Computed values

## C15 TiCo2, La at the Ti position, on 1 of 8 sublattice sites
DFT (r2SCAN) results
substitution energy: 1.88 eV

## MnFe2PdNi2 (space group P4/mmm)
DFT (r2SCAN) results
volume: 12.4 Å³/atom

## Ta2Pd (space group Fmmm), Mo substituting for Ta, 1 in 18
r2SCAN-L results
density of states within about 0.4 eV of the Fermi level: 0.741 states/eV per atom

## Ca2Zn3 (space group Immm)
DFT (r2SCAN) results
volume: 22.4 Å³/atom

## alpha-cristobalite GeO2 (space group P41212), Pt substituting for Ge, 1 in 8
DFT-PBEsol results
net spin moment of the cell: 2 μB
largest spin moment on one atom: 0.730 μB

## zinc-blende BeSe (space group F-43m), Fe substituting for Be, 1 in 27
RS-DDH results
net spin moment of the cell: 4 μB
largest spin moment on one atom: 3.414 μB

## Y2CdGe2 (space group P4/mbm), Hg at the Cd position, on 1 of 6 sublattice sites
BEEF-vdW results
density of states within about 0.4 eV of the Fermi level: 0.330 states/eV per atom

## InAlGa4PAs5 (space group Cm)
TPSS results
remark: doubtful: it includes the strain energy of another functional's geometry
energy of formation: -0.34 eV/atom